formula, case, functional, remark, defect-induced initial-state Si 2p core-level shift for one atom 1.8 Å from the defect center [eV], defect-induced initial-state Si 2p core-level shift for one atom 1.9 Å from the defect center [eV], average initial-state Ge 2p BE shift due to the defect for 2 atoms 2.0 Å from its center [eV], defect-induced initial-state Si 2p core-level shift for one atom 3.5 Å from the defect center [eV], defect-induced initial-state Ge 2p core-level shift for one atom 3.5 Å from the defect center [eV], defect-induced initial-state Si 2p core-level shift for one atom 3.7 Å from the defect center [eV]
Si0.5Ge0.5 grown pseudomorphically on Si(001), "Si vacancy (charge -2; 4.9 Å into the Si0.5Ge0.5 from the interface; nearest its centre are Si at 1.8 Å, Si at 1.9 Å and Ge at 2.0 Å) in a stack", PBEsol on HSE06 geometries, atoms' shifts narrowly missed their lab check; one small model of the interface, 0.14, 0.11, -0.80, -0.06, -0.27, -0.34